Computed values

When RhCo3 [No. 65] is calculated with MACE-MPA-0 (machine-learned potential), the lowest Γ-point phonon frequency excluding acoustic modes (imaginary reported as negative) is 77.07 cm⁻¹.

We ran DFT-PBE on SrCo9P5 [No. 194] and found that its lattice constant a is 6.679 Å and its unit-cell edge length c is 9.878 Å.

When Al2SeS [No. 160] is calculated with PBE+D3(BJ) (remark: without LO-TO splitting), the highest phonon wavenumber at q = 0 (without LO–TO splitting) is 477 cm⁻¹.

We ran PET-OMAD-S (machine-learned potential) on AuPd2 [No. 164] (cell parameters taken from AuAg2) and found that its lowest Γ-point phonon frequency excluding acoustic modes (imaginary reported as negative) is 59.93 cm⁻¹.

We ran DFT-PBE on an ultrathin sheet of TiSnSe4 and found that its workfunction is 5.61 eV.

When Ru4Ge3Si [No. 146] (ε_biax = -1.5% in the (0001) plane) is calculated with DFT-PBEsol, the volume per atom is 13.5 A^3/atom.

We ran DFT-PBEsol on Fe2Co2PdNi3 [No. 25] and found that its longest Fe–neighbour distance in the first coordination sphere is 2.578 Å.

When Ba4Y2ScGaSe10 [No. 8] is calculated with PET-OMat-S (machine-learned potential), the volume per atom is 30.6 A^3/atom.

We ran DFT-PBEsol on MnCoNi6 [No. 123] (ε_biax = -0.8% in the (001) plane) and found that its density of states within about 0.2 eV of the Fermi energy is 1.173 states/eV per atom, its spin polarization near the Fermi level is -60.55 %, its largest local spin magnetic moment μ_spin is 3.195 μB, its strain energy per atom is 1.176 meV per atom and its ⟨σ_∥⟩ (tension positive) is -2.296 GPa.

When Mn3AsO4F3 [No. 146] is calculated with DFT-r2SCAN, the net magnetization is 0.00 Bohr magnetons per atom.

When MgPb3O4 [No. 107] (ε_biax = +1.5% in the (001) plane) is calculated with rev-vdW-DF2, the strain energy per atom is 3.104 meV per atom and the ⟨σ_∥⟩ (tension positive) is 1.704 GPa.

We ran DFT-PBE on HfTiNbN3 [P3m1] (-0.8% biaxial strain in the (0001) plane) and found that its calculated E_g is 0.00 eV.